DFT results

We ran EAM (force field) on Ti<sub>5</sub>Pt<sub>3</sub> (#115) (remark: without LO-TO splitting) and found that its highest-frequency Γ mode without LO–TO splitting is 425 cm^-1.

We ran DFT (r2SCAN) on Ta<sub>2</sub>NbAsN<sub>2</sub> (#38) (remark: without LO-TO splitting) and found that its highest-frequency Γ mode without LO–TO splitting is 510 cm^-1.

When La<sub>6</sub>Zr<sub>3</sub>O<sub>2</sub> (#139) is calculated with DFT-PBEsol (remark: without LO-TO splitting), the highest-frequency Γ mode without LO–TO splitting is 348 cm^-1.

When half-Heusler LuNiSb (at a pressure of 8 GPa) is calculated with DFT-PBEsol (remark: without LO-TO splitting), the highest-frequency Γ mode without LO–TO splitting is 222 cm^-1.